DFT results

a-InGaZnO<sub>4</sub> model prepared by cooling at 270 K/ps, O atom (bonded to 1 In and 3 Zn; 3.21 Å from the defect) at an O vacancy holding one H (charge -1; as H on metal; the missing O was bonded to 2 In and 1 Ga; nearest metals Zn at 1.7 Å, In at 2.0 Å, In at 2.5 Å, Zn at 3.0 Å and Ga at 3.5 Å) by HSE06 on r2SCAN geometries (remark: such values missed their lab check; a learned potential made the glass; it may ionize in a larger cell; metals trap two of the electrons, and in HSE06 such forms are almost never as stable as charge +1; the sign means little, as η is near 1) -> ¹⁷O quadrupole coupling constant (C_Q) 2.28 MHz